Simulation summary

MgCoRu2C [P4/mmm] by r2SCAN -> 400–700 nm absorption cross section per volume of a sphere in water in the small-particle limit 15 μm²/μm³, 700–1350 nm absorption cross section per volume of a sphere in water in the small-particle limit 5.2 μm²/μm³
YMgGe [I4/mmm] by r2SCAN -> 400–700 nm absorption cross section per volume of a sphere in water in the small-particle limit 14 μm²/μm³, 700–1350 nm absorption cross section per volume of a sphere in water in the small-particle limit 7.1 μm²/μm³
Sr3Pd2Ag9 [Immm] by r2SCAN -> 400–700 nm absorption cross section per volume of a sphere in water in the small-particle limit 33 μm²/μm³, 700–1350 nm absorption cross section per volume of a sphere in water in the small-particle limit 5.2 μm²/μm³
Y2RuPd [P4/mmm] by r2SCAN -> 400–700 nm absorption cross section per volume of a sphere in water in the small-particle limit 21 μm²/μm³, 700–1350 nm absorption cross section per volume of a sphere in water in the small-particle limit 5.4 μm²/μm³
La2PtSi [Amm2] by r2SCAN -> 400–700 nm absorption cross section per volume of a sphere in water in the small-particle limit 19 μm²/μm³, 700–1350 nm absorption cross section per volume of a sphere in water in the small-particle limit 5.2 μm²/μm³
La2Pd3Al2 [Cmcm] by r2SCAN -> 400–700 nm absorption cross section per volume of a sphere in water in the small-particle limit 17 μm²/μm³, 700–1350 nm absorption cross section per volume of a sphere in water in the small-particle limit 6.1 μm²/μm³
Mg4Pt2GaAl [P-6m2] by r2SCAN -> 400–700 nm absorption cross section per volume of a sphere in water in the small-particle limit 19 μm²/μm³, 700–1350 nm absorption cross section per volume of a sphere in water in the small-particle limit 4.7 μm²/μm³
Sc3Hf3TaN8 [R-3m] by r2SCAN -> 400–700 nm absorption cross section per volume of a sphere in water in the small-particle limit 4.8 μm²/μm³, 700–1350 nm absorption cross section per volume of a sphere in water in the small-particle limit 30 μm²/μm³